Calculated properties

A C_B center in AlB2-type manganese diboride (1 in 16) was studied in PET-OMat-S (machine-learned potential), where its substitution energy E_sub equals 1.82 eV.

A vanadium-on-rhenium substitution in cubic Ti2ReRu (Fm-3m, No. 225) (1 in 8) was studied in DFT (PBE), where its substitution energy E_sub equals 0.66 eV.

Within PET-OMat-S (machine-learned potential), a Sb_Si center in fluorite-type cobalt disilicide (1 in 16) is found to have a substitution energy E_sub of 1.54 eV.

A F_O center in ilmenite-type lithium metaarsenate (1 in 24) was studied in r2SCAN meta-GGA (remark: doubtful: it includes the strain energy of another functional's geometry), where its substitution energy E_sub equals 0.67 eV.

A Sr_La center in alpha-ThSi2-type lanthanum disilicide (1 in 10) was studied in PET-MAD-S 1.6 (machine-learned potential), where its substitution energy E_sub equals 0.78 eV.

A W_Mo center in hexagonal MoVS4 (P-6m2, No. 187) (1 in 4) was studied in vdW-DF (remark: doubtful: it includes the strain energy of another functional's geometry), where its substitution energy E_sub equals 0.22 eV.

Within PET-MAD-S 1.6 (machine-learned potential), Bi substituting for Ti in rock-salt TiN (Fm-3m) (1 in 16) is found to have a substitution energy E_sub of 8.94 eV.

A Bi_S center (next to 6 Pb) in trigonal Pb2SnS2Te (P3m1, No. 156) (1 in 8) was studied in vdW-DF-cx (remark: doubtful: it includes the strain energy of another functional's geometry), where its substitution energy E_sub equals 2.33 eV.

Within r2SCAN meta-GGA, a Li_Na center in cubic sodium monoxide (Fm-3m, No. 225) (1 in 32) is found to have a substitution energy E_sub of -0.43 eV.

Within r2SCAN+D3(BJ), an As_S center (site 3 of 3) in trigonal WMo3S3Se5 (P3m1, No. 156) (1 in 9) is found to have a substitution energy E_sub of 1.77 eV.

A La_Ba center (5-fold site) in hexagonal Ba5Al5Pb (P-6m2, No. 187) (1 in 15) was studied in PET-OMat-S (machine-learned potential), where its substitution energy E_sub equals -0.10 eV.

Ag substituting for Cu in LaCuGa3 (I4mm) (1 in 5) was studied in PET-OMat-S (machine-learned potential), where its substitution energy E_sub equals 0.31 eV.

Within PET-OMat-S (machine-learned potential), a Se_As center (next to 3 Ga and 1 In) in rhombohedral In3GaP2As2 (R3m, No. 160) (1 in 8) is found to have a substitution energy E_sub of -0.29 eV.

Within r2SCAN+SOC, a Zr_W center (site 3 of 4) in orthorhombic WMo (Pmm2, No. 25) (1 in 16) (remark: doubtful: it includes the strain energy of another functional's geometry) is found to have a substitution energy E_sub of -0.12 eV.

Within r2SCAN meta-GGA, a Cd_Al center in rhombohedral Sc2InAlO6 (R3, No. 146) (1 in 4) is found to have a substitution energy E_sub of 7.13 eV.

A Ta_Mo center in tetragonal WMoO6 (P4cc, No. 103) (1 in 4) was studied in r2SCAN+SOC, where its substitution energy E_sub equals -1.19 eV.

Within PET-MAD-S 1.6 (machine-learned potential), a Sb_Re center in tetragonal CsGaRe2O6 (P4/mmm, No. 123) (1 in 6) is found to have a substitution energy E_sub of 1.34 eV.

Within DFT (PBE), In substituting for Al (4-fold site) in SrAl4 (I4/mmm) (1 in 20) (remark: doubtful: it includes the strain energy of another functional's geometry) is found to have a substitution energy E_sub of 0.07 eV.

Within DFT (PBEsol), an Al_Si center (site 1 of 2) in coesite (silicon(IV) oxide) (C2/c, No. 15) (1 in 8) is found to have a substitution energy E_sub of 2.50 eV.

Within SevenNet-l3i5 (machine-learned potential), a Hf_Sc center in trigonal ScCuSi (P31m, No. 157) (1 in 9) is found to have a substitution energy E_sub of 0.17 eV.

Within AM05, H substituting for O in Cu2O (Pn-3m) (1 in 8) (remark: doubtful) is found to have a substitution energy E_sub of 2.30 eV.

Au substituting for Cd (site 3 of 4) in Cd6SSe5 (R3) (1 in 12) was studied in AM05 (remark: doubtful: it includes the strain energy of another functional's geometry), where its substitution energy E_sub equals 2.07 eV.

Within DFT (PBE), a Sn_Sb center (next to 1 Se and 5 Te) in a sheet of Bi2Sb2SeTe5 (1 in 4) (remark: doubtful: it includes the strain energy of another functional's geometry) is found to have a substitution energy E_sub of 0.00 eV.

An Al_Si center (next to 4 Hf and 4 Si) in monoclinic hafnium disilicide (C2/c, No. 15) (1 in 20) was studied in r2SCAN meta-GGA, where its substitution energy E_sub equals -0.10 eV.